Computed values

- yavapaiite-type ZrBaP$_{2}$O$_{8}$, neutral O self-interstitial, 36 atoms/cell: AM05 calculated widest band gap in the vicinity of the Fermi level 3.039 eV, calculated energy separation between the highest filled and lowest empty states 3.039 eV
- hexagonal GaRu$_{6}$Ge (space group P-6m2, hexagonal): r²SCAN (remark: doubtful: the average over energy may be far from the value at the Fermi level itself, and can even change the other way) density of states within about 0.4 eV of the Fermi energy 1.270 states/eV per atom